DFT results

r2SCAN+rVV10 run on free-standing (110) slab of polar orthorhombic (Pca21) HfO₂ with 8 cation layers, polar along c, each face carrying 5 H₂O per 36 Å² surface cell (remark: not checked against measurements) finished: mid-film polar off-centering as a proportion of bulk, measured along the bulk off-centering direction = 96 %, magnitude of the in-plane cation–anion polar displacement at the film center = 0.275 Å, magnitude of the out-of-plane cation off-centering relative to the anions at the slab center = 0.000 Å
r2SCAN+rVV10 run on free-standing (010) slab of polar orthorhombic (Pca21) ZrO₂ with 6 cation layers, polar axis along c, 1 O per surface replaced by 2 F each, per 27 Å² cell (remark: not checked against measurements) finished: mid-film polar off-centering as a proportion of bulk, measured along the bulk off-centering direction = 110 %, magnitude of the in-plane cation–anion polar displacement at the film center = 0.318 Å, magnitude of the out-of-plane cation off-centering relative to the anions at the slab center = 0.000 Å
r2SCAN+rVV10 run on free-standing (101) slab of polar orthorhombic (Pca21) Hf₀.₅Zr₀.₅O₂ with 8 cation layers, P along c, Hf and Zr ordered on alternate planes, F substituted for 1 O per 37 Å² on each face, 2 F per O removed (remark: not checked against measurements; it may have no barrier to the lower form; only metastable) finished: mid-film polar off-centering as a proportion of bulk, measured along the bulk off-centering direction = 52 %, magnitude of the in-plane cation–anion polar displacement at the film center = 0.157 Å, polar displacement Δz (cation minus anion) in the central layers of the slab, toward the positive surface = 0.055 Å